When Ni3CuAl2 (No. 123) is calculated with MACE-MPA-0 (machine-learned potential), the lowest optical phonon at the zone centre (negative if imaginary) is 129.0 cm⁻¹.

We ran r2SCAN+D4 on BaSiO3 (R-3m) (-4.5% uniaxial strain along [1-100], other dimensions held) and found that its lowest optical phonon at the zone centre (negative if imaginary) is 120.0 cm⁻¹, its mean electronic relative permittivity is 3.699 and its long-wavelength refractive index (mean over directions) is 1.923. Experiment gives unstrained BaSiO3 (P212121) a refractive index of 1.67.

We ran r2SCAN on Pb3Sn2S2Se3 (No. 160) (-1% biaxial strain in the (11-20) plane) and found that its lowest optical phonon at the zone centre (negative if imaginary) is -36.02 cm⁻¹.

We ran PBEsol on β-ZrSi (Cmcm) (+1.2% uniaxial strain along [010]) and found that its lowest optical phonon at the zone centre (negative if imaginary) is 159.9 cm⁻¹.

When Fe2O5 (No. 12) (on the lattice of Ru2O5) is calculated with r2SCAN, the lowest optical phonon at the zone centre (negative if imaginary) is -104.1 cm⁻¹.

When Pb2Fe2OS2F2 (No. 139) (-3% biaxial strain in the (001) plane) is calculated with PET-OMat-S (machine-learned potential), the lowest optical phonon at the zone centre (negative if imaginary) is 42.23 cm⁻¹.

When HgCu2Bi (Pmmn) is calculated with r2SCAN, the lowest optical phonon at the zone centre (negative if imaginary) is 33.63 cm⁻¹.

We ran r2SCAN on Pb2Sb2O4BrCl (No. 38) and found that its lowest optical phonon at the zone centre (negative if imaginary) is 56.50 cm⁻¹, its mean electronic relative permittivity is 5.363 and its long-wavelength refractive index (mean over directions) is 2.316.

We ran HSE06 on MnO (No. 186) (on the lattice of CdO) and found that its lowest optical phonon at the zone centre (negative if imaginary) is 111.3 cm⁻¹.

We ran r2SCAN on V2Fe (No. 164) (on the lattice of V2Ru) and found that its lowest optical phonon at the zone centre (negative if imaginary) is 194.5 cm⁻¹.

We ran PET-OMAD-S (machine-learned potential) on Ba2SrZn (No. 99) and found that its lowest optical phonon at the zone centre (negative if imaginary) is 38.68 cm⁻¹.

When VSe2 (No. 160) (at 4 GPa) is calculated with LDA, the lowest optical phonon at the zone centre (negative if imaginary) is 141.1 cm⁻¹.

We ran PET-MAD-S 1.6 (machine-learned potential) on MgCdZn2Te4 (No. 160) and found that its lowest optical phonon at the zone centre (negative if imaginary) is 26.45 cm⁻¹, its mean lattice thermal conductivity at 300 K is 6.359 W/(m K), its lattice thermal conductivity across the c axis at 300 K is 7.522 W/(m K), its lattice thermal conductivity along the c axis at 300 K is 4.033 W/(m K) and its mean lattice thermal conductivity at 300 K with a single isotope of each element is 6.562 W/(m K).

We ran PET-OMAD-S (machine-learned potential) on PtPdIn (C2/m) (+5.4% shear strain between [010] and [001]) and found that its lowest optical phonon at the zone centre (negative if imaginary) is 69.30 cm⁻¹.

We ran HSE06 on C15 ZrCr2 (Fd-3m) and found that its lowest optical phonon at the zone centre (negative if imaginary) is 191.2 cm⁻¹.

We ran r2SCAN on MoAs2 (No. 12) and found that its lowest optical phonon at the zone centre (negative if imaginary) is 141.9 cm⁻¹.

When FrInO2 (No. 122) (+2% uniaxial strain along [100], other dimensions held) is calculated with PBEsol, the lowest optical phonon at the zone centre (negative if imaginary) is 52.63 cm⁻¹, the mean electronic relative permittivity is 4.215 and the long-wavelength refractive index (mean over directions) is 2.053.

We ran PBEsol on SnCd5S2Te4 (No. 8) (on the lattice of SnGe5S2Te4) and found that its lowest optical phonon at the zone centre (negative if imaginary) is 19.74 cm⁻¹.

We ran vdW-DF2 on Ca2In2S5 (No. 164) (+1.6% biaxial strain in the (0001) plane, other dimensions held) and found that its lowest optical phonon at the zone centre (negative if imaginary) is 32.46 cm⁻¹.

We ran PBEsol+D3(BJ)+SOC on RbCsMgBrCl3 (I4mm) (+3% biaxial strain in the (001) plane) and found that its lowest optical phonon at the zone centre (negative if imaginary) is 46.60 cm⁻¹.

We ran HSE12s on Eu3Mg2Cu2P4 (No. 164) and found that its lowest optical phonon at the zone centre (negative if imaginary) is 54.67 cm⁻¹.

When Cd2MgS2Te (Imm2) is calculated with PET-OMat-S+D3(BJ) (machine-learned potential), the lowest optical phonon at the zone centre (negative if imaginary) is 44.31 cm⁻¹.

We ran PET-OMat-S (machine-learned potential) on Ga5Al3Sb4As4 (No. 38) (-1.5% uniaxial strain along [100]) and found that its lowest optical phonon at the zone centre (negative if imaginary) is 49.75 cm⁻¹.

When ScZrN2 (No. 123) (-1% uniaxial strain along [110]) is calculated with HSE06, the lowest optical phonon at the zone centre (negative if imaginary) is 248.6 cm⁻¹.